We ran transition-state theory with Eckart tunneling on r2SCAN-D4//ωB97X-D3(BJ) on the gas-phase addition MoOCl3 + SiH4 → Mo(SiH3)(OH)Cl3 (remark: not checked against measurements; may be far slower at low pressure) and found that its log10(k∞/cm³ molecule⁻¹ s⁻¹) at 100 °C is -33.6, its log10(k∞/cm³ molecule⁻¹ s⁻¹) at 200 °C is -29.6, its log10(k∞/cm³ molecule⁻¹ s⁻¹) at 300 °C is -26.8 and its log10(k∞/cm³ molecule⁻¹ s⁻¹) at 400 °C is -24.8.

When RuO4 adsorbed on a full inhibitor layer of hexanethiol (bound by HexSH → C6H13S* + ½ H2; 5.7 per nm²) on bare Ru(0001) (1.57 nm² cell, gas at 10 Pa) is calculated with transition-state theory on rev-vdW-DF2//r2SCAN+rVV10 (remark: not checked against measurements; each molecule is taken to wait as the bound ion; the adsorbed precursor is ionized, so this holds only at about one per cell; with estimated vibrations), the log10 θeq of the intact molecule at 250 °C, neglecting reactions is -3.2.